{"compound": "trigonal Ge4S3Se3Te2", "space_group": "P3m1", "method": "v2-sregTM", "density of states within about 0.4 eV of the Fermi energy [states/eV per atom]": 0.423}
{"compound": "Ca6MgCd3In2", "space_group": "I4mm", "system": "on the lattice of Ca6MgCd3Al2", "method": "r2SCAN meta-GGA", "density of states within about 0.4 eV of the Fermi energy [states/eV per atom]": 0.534}